Simulation summary

bare β-Ga2O3 (010) surface, surface O atom (bonded to 2 Ga, and to Mo of the adsorbate; 0.2 Å below the adsorbate-free surface's top heavy atom) beside reacted MoF6 (split into F4Mo (on Ga and O) and 2 × F (on Ga)), adsorbed at an areal density of 0.73/nm² | PBEsol ΔSCF on r²SCAN+rVV10 geometries (remark: its lab check passed, but had no case like this; the surface is metastable, as it has a lower form; other products may be lower; less sure, as electrons probably drifted into a level that the hole pulls down) | BE(O 1s) relative to E_vac of the surface prior to adsorption (single-line experimental calibration) 537.68 eV | O 1s CLS relative to the substrate component 1.25 eV
calcium and tantalum co-doped Hf0.5Zr0.5O2, monoclinic P21/c polymorph, 3.12% and 6.25% of cation sites respectively, fully relaxed, single Zr15Hf14Ta2CaO64 SQS | r²SCAN+rVV10 (remark: not checked against measurements) | shortest pseudocubic lattice parameter 5.105 Å | middle pseudocubic lattice parameter 5.208 Å | longest edge of the pseudocubic cell 5.270 Å
wurtzite ZnO (P63mc), Ir on Zn's site, net spin 2 μB at charge +1 and 3 μB at charge 0 | hybrid DFT (HSE06) (remark: a lower electronic state was found; one vibration describes it poorly; such barriers missed their lab check, and real ones can be far lower) | electron capture barrier E_b (classical, CCD, initial charge state q = +1) 0.72 eV
zinc-blende gallium monophosphide, (Te_P + N_P) complex, defect charge of +1 | DFT (r2SCAN) (remark: such values missed their lab check, which had only other elements; one k-point can split like atoms by about 0.3 eV) | initial-state ΔBE(Ga 2p) vs. defect-free crystal (single atom at r = 1.4 Å from defect center) 0.91 eV | initial-state Ga 2p core-level shift (CLS) in binding energy vs. pristine bulk, mean over 2 atoms 2.8 Å from the defect centre 0.75 eV | initial-state Ga 2p core-level shift (CLS) in binding energy vs. pristine bulk, mean over 2 atoms 3.3 Å from the defect centre 0.46 eV | initial-state ΔBE(Ga 2p) vs. defect-free crystal (single atom at r = 3.8 Å from defect center) 0.61 eV | initial-state P 2p core-level shift (CLS) in binding energy vs. pristine bulk, mean over 2 atoms 4.2 Å from the defect centre 0.24 eV | initial-state ΔBE(Ga 2p) vs. defect-free crystal (single atom at r = 4.4 Å from defect center) 0.54 eV
Rh (Fm-3m), Mn-Mn pair (Mn on Rh's site), 108-site supercell, 2.71 Å apart, on lattice sites 2.69 Å apart, sharing 4 host neighbours, antiparallel moments | DFT (r2SCAN) (remark: not checked against measurements; this functional magnetizes the host in some of these cells, perhaps spuriously) | energy of another magnetic state above this one, with parallel moments 0.100 eV
regular Si-O bond near the interface of SiO2 on relaxed Si0.25Ge0.75(001), 0.4 Å into the Si0.25Ge0.75 from interface 1, total charge 0, reaction: Si-O + H2 → Si-H + H-O | DFT (r2SCAN) (remark: one path at one site in one model; the products have a lower arrangement; not checked against measurements) | barrier height for the reverse reaction 0.85 eV | ΔE = E_final − E_initial 1.36 eV
orthorhombic iridium monosilicide (IrSi) (Pnma, no. 62), Pd_i | DFT (r2SCAN) (remark: not checked against measurements; it pushes an atom of Ir off its site) | E_sol(Pd) vs. bulk Pd 1.83 eV
bare tetragonal SrTiO3(001), TiO2-ended, ordered monolayer of the alcohol C10H5F17O (R-OH → RO* + H*, R = 1H,1H,2H,2H-perfluorodecyl, H* on a surface anion), coverage 3.3 molecules nm⁻², 1 per surface cell | rev-vdW-DF2 (remark: this kind of calculation missed its lab check) | film thickness from the topmost atom of the uncoated substrate to the topmost atom of the monolayer, ignoring hydrogen 12.6 Å
protolytic ligand substitution of RhCl3(g) with CH3C(O)OH(g) that produces Rh(CH3C(O)O)Cl2(g) and releases HCl(g) | ωB97M-V//ωB97X-D3(BJ) (remark: this method missed its lab check on activation energies; a ground state's spin is unsure) | activation enthalpy at 298 K relative to the separated reactants on the triplet surface -23.8 kJ/mol
substitutional Ge on Al sites at the (101)[010] symmetric tilt grain boundary of θ-phase CuAl2, solute coverage of one atom per 0.92 nm² | DFT (PBEsol) (remark: not checked against measurements; a lower structure of the clean boundary exists) | change in Griffith work of interfacial separation per solute atom (Rice-Wang, negative if embrittling), solute at the energetically preferred site on either fracture surface -0.44 eV
gaseous Hf(NH2), name: amidohafnium | G0W0@ωB97X-D3(BJ)//ωB97X-D3(BJ) (remark: not checked against measurements) | electron binding energy of occupied level 1, numbered downward from the highest with degenerate levels taken together 6.0 eV | electron binding energy of occupied level 2, numbered downward from the highest with degenerate levels taken together 6.4 eV | electron binding energy of occupied level 3, numbered downward from the highest with degenerate levels taken together 7.1 eV | electron binding energy of occupied level 4, numbered downward from the highest with degenerate levels taken together 10.1 eV | electron binding energy of occupied level 5, numbered downward from the highest with degenerate levels taken together 13.4 eV | electron binding energy of occupied level 6, numbered downward from the highest with degenerate levels taken together 16.4 eV
cubic carbon (C) (Fd-3m, no. 227), (V_C + Ge_C) complex, charge 0, spin 1, about D3d symmetry, nucleus: Ge with 6 C at 2.02 to 2.03 Å, part of the defect, 2.02 Å from the atom with the most spin | r²SCAN on HSE06 geometries | C_Q(⁷³Ge) -12.9 MHz | net unpaired spin inside the atomic Voronoi polyhedron -0.020 electrons
bare Cu(110), ordered monolayer of the carboxylic acid C13H26O2 (R-COOH → RCOO* + ½ H2, R = dodecyl), 3.72 molecules per nm², 1 per cell | rev-vdW-DF2 (remark: this kind of calculation missed its lab check; such tilts were far too large) | tail-group tilt (from surface normal) 48 °
C-type yttrium sesquioxide, (Ca_Y + Ca_Y) complex, charge -1, spin 1/2, on the Y site with 6 O at a mean 2.28 Å and the Y site with 6 O at a mean 2.28 Å, about C1 symmetry, nucleus: O with 4 Y at 2.25 to 2.37 Å, 2.89 Å from the atom with the most spin | hybrid DFT (HSE06) (remark: this charge is never the stable one) | ¹⁷O HFC principal value A_ii (lowest in magnitude) -0.71 MHz | oxygen-17 hyperfine interaction tensor eigenvalue with the middle absolute value -0.87 MHz | ¹⁷O A-tensor eigenvalue of largest magnitude -29.7 MHz | core-polarisation term of the isotropic ¹⁷O HFCC 8.14 MHz
cubic gold (Au) (Fm-3m, no. 225), Ag_Au | RPBE on r²SCAN geometries (remark: not checked against measurements) | E_sol(Ag) vs. bulk Ag -0.17 eV
aqueous conversion of [La(C3H3O4)(H2O)8]²⁺ (tricapped trigonal prismatic, singlet, ligand bound by 1 carboxyl O, protonated at carboxyl O) to [La(C3H3O4)(H2O)7]²⁺ (square antiprismatic, singlet, ligand bound by 1 carboxyl O, protonated at carboxyl O), balanced by liquid water; ligand, in any protonation state: malonate | PBE0-D3(BJ)/SMD//B3LYP-D4 with no outer waters (remark: not checked against measurements) | standard-state Gibbs free energy change (25 °C) -6.4 kJ/mol
bare Ta(110), ordered monolayer of the phosphonic acid C18H39O3P (R-PO(OH)2 → RPO3* + H2, R = octadecyl), 3.72 molecules per nm², 2 per cell | BEEF-vdW on rev-vdW-DF2 geometries (remark: this kind of calculation missed its lab check; such changes were mostly too negative) | work function change upon coating -2.58 eV
β-Si3N4(0001) terminated with 6.0 NH2 and 6.0 NH groups per nm², reaction Al-N-H* + AlMe3 → Al-N-AlMe2* + CH4 (next cycle's ligand exchange; following N-H* + AlMe3 → N-AlMe2* + CH4 and then N-AlMe2* + NH3 → N-AlMe(NH2)* + CH4 and then N-AlMe(NH2)* + NH3 → N-Al(NH2)2* + CH4; the grafted Al is bonded to one N and two NH2 of the surface), lateral cell size 1.50 nm² | r²SCAN+rVV10 | position of the slab's highest filled level on the vacuum scale prior to the reaction step -4.44 eV | lowest unoccupied orbital energy of the unreacted slab on the vacuum scale -0.80 eV
amorphous 1:4:1 indium-gallium-zinc oxide, O atom (bonded to 1 In, 1 Ga and 2 Zn; 3.80 Å from the defect) at an O vacancy (charge 0; the missing O was bonded to 3 Ga; nearest metals Ga at 2.2 Å, Ga at 2.3 Å, Ga at 2.3 Å, Zn at 2.8 Å and Ga at 3.1 Å) | DFT (r2SCAN) (remark: such values missed their lab check; a learned potential made the glass; includes a lasting rearrangement of the glass) | nuclear quadrupole coupling constant C_Q of ¹⁷O -3.22 MHz | quadrupolar asymmetry parameter η_Q 0.61
zinc-blende indium monophosphide (F-43m, no. 216), Ge_P, charge 0, spin 1/2, about C1 symmetry, nucleus: P with 4 In at 2.56 to 2.58 Å, 4.19 Å from the atom with the most spin | hybrid DFT (HSE06) (remark: sensitive to the k-mesh; the isotropic part lacks core polarization) | ³¹P Fermi contact hyperfine constant 35.0 MHz | ³¹P dipolar HFC A_dip (A∥ = A_iso + 2A_dip) 27.5 MHz
cubic CuBe (Pm-3m, no. 221), sheared along [-1-11] on (112), cell otherwise free to relax | DFT (r2SCAN) | true shear stress at a shear strain of 1.4% 0.67 GPa | true shear stress at a shear strain of 3.5% 1.53 GPa | true shear stress at a shear strain of 7% 2.56 GPa | true shear stress at a shear strain of 10.5% 3.19 GPa | true shear stress at a shear strain of 12.2% 3.31 GPa | true shear stress at a shear strain of 14% 3.44 GPa
first transition state in the aqueous cleavage of the Si-O bond of Si(OH)3-OSi(CH3)3 (a cluster model of a silylated oxide or low-k film) by acid hydrolysis with H3O⁺, 3 further explicit waters, etchant at 1 mol/L, associative path; at this point: Si-O forms and 2 H transfers | ωB97M-V/SMD//B3LYP-D4 | Wiberg bond order between the central Si and the leaving O 0.53 | IAO partial charge of the central Si 1.89 e | leaving-oxygen IAO charge -0.88 e | Wiberg bond index (WBI) for the incipient Si–O bond 0.28
the aqueous cleavage of the Si-Ge bond of Si(OH)3-GeH3 (a cluster model of SiGe) by F⁻ with NH4⁺, 3 further explicit waters, etchant at 1 mol/L, its parts already together, associative path | ωB97M-V/SMD//B3LYP-D4 (remark: this method missed its lab check; the change with temperature is unreliable; ωB97M-V's barriers for Ge and SiGe are far above those from measured etch rates) | ΔG‡ at 80 °C (maximum rise in G from the reactants or any prior minimum) 43.0 kJ/mol | log10 of the per-bond transition state theory rate in s⁻¹ at 80 °C with 1 M preformed etchant complex 6.5
rutile TiO2 with 1 In for Ti and 1 V for Ti in 16 formula units, lowest arrangement found, stress-free, space group Cm, the ideal rutile cell's axes a ≤ b, single domain at 0 K and fixed strain | r²SCAN+rVV10 with PBEsol's Born charges and ε∞ (remark: this method missed its lab check; the cell is polar, so this may be a frozen ferroelectric's response; undoped rutile TiO2 comes out much too soft) | c-axis large-signal dielectric constant κ for a ±1 MV/cm field swing 202 | change in c-axis polarization on applying 1 MV/cm along c with the stiffer polarity 14.16 μC cm⁻² | dielectric energy density at 1 MV/cm along the stiffer of the ±c directions 6.26 J/cm³ | ΔP_c at 1 MV/cm (E ∥ c, softer sense) 21.42 μC cm⁻² | W_st at 1 MV/cm (field along the softer of ±c) 9.30 J/cm³